Computed values

rev-vdW-DF2 predicts that monoclinic MoVSe<sub>4</sub> [P2<sub>1</sub>/m] has a D(E) averaged from about 0.4 eV below to about 0.4 eV above E<sub>F</sub> of 0.466 states/eV per atom, a spin polarization near the Fermi level of 3.91 % and a maximum local spin moment of 0.534 μB.
PBEsol predicts that orthorhombic SnTiPb<sub>2</sub>O<sub>6</sub> [Pmm2] (+2% biaxial strain in the (100) plane, other dimensions held) has a mean nearest-neighbour distance of 2.059 Å, a minimum first-shell coordination distance d<sub>min</sub> of Ti of 1.757 Å and a longest Ti bond length in the first coordination shell of 2.032 Å.
WC predicts that tetragonal NiCoRu [I4mm] (remark: doubtful: it includes the strain energy of another functional's geometry) has a ΔE<sub>f</sub> of 0.13 eV/atom.
PBE gives a sheet of MnI2 (-1% uniaxial strain along a shortest lattice vector) a total magnetic moment per atom of 0.00 μ_B/atom.